First-principles data

PET-OMat-S+D3(BJ) (machine-learned potential) gives monoclinic C6Br4O6Ru2 in C2/m (under an applied pressure of 0.5 GPa) (remark: without LO-TO splitting) a top zone-centre optical mode of 2131 cm^-1.

PBEsol predicts that trigonal scandium indium aluminum nitride (Sc3InAl2N6) in P-3m1 (remark: without LO-TO splitting) has a top zone-centre optical mode of 712 cm^-1.